With DFT (r2SCAN), we obtain for tetragonal La2RhPt3Ge4 in P-4m2, tetragonal a density of states at the Fermi level of 0.51 per eV per atom. With r2SCAN+rVV10, we obtain for orthorhombic Ba2PdZrSe5 in Cmc21, orthorhombic a density of states at the Fermi level of 0.36 per eV per atom. Calculations on monoclinic SrEu2Al2Ge4 in C2/m, monoclinic with DFT (r2SCAN) yield a density of states at the Fermi level of 0.15 per eV per atom. Calculations on tetragonal Mg5PtZn4 in P4/mmm, tetragonal with DFT (r2SCAN) yield a density of states at the Fermi level of 0.27 per eV per atom. Calculations on hexagonal HfMn6Ge6 in P6/mmm, hexagonal with DFT (r2SCAN) yield a density of states at the Fermi level of 0.25 per eV per atom. With DFT (r2SCAN), we obtain for monoclinic Sc2W4Zn3C3 in C2/c, monoclinic a density of states at the Fermi level of 0.42 per eV per atom. With r2SCAN+rVV10, we obtain for monoclinic NbTeSe4 in C2/c, monoclinic a density of states at the Fermi level of 0.39 per eV per atom. Calculations on Mg2In8Sn in C2/m with DFT (r2SCAN) yield a density of states at the Fermi level of 0.43 per eV per atom. Calculations on rhombohedral Sc8OS3 in R-3m, rhombohedral with DFT (r2SCAN) yield a density of states at the Fermi level of 0.65 per eV per atom. Calculations on tetragonal MgIn5Sn in P4/mmm, tetragonal with DFT (r2SCAN) yield a density of states at the Fermi level of 0.41 per eV per atom. Calculations on Ti4Ta4W3 in C2/m with DFT (r2SCAN) yield a density of states at the Fermi level of 0.89 per eV per atom. Calculations on cubic Y3Co6Al2 in Im-3m, cubic with DFT (r2SCAN) yield a density of states at the Fermi level of 0.82 per eV per atom.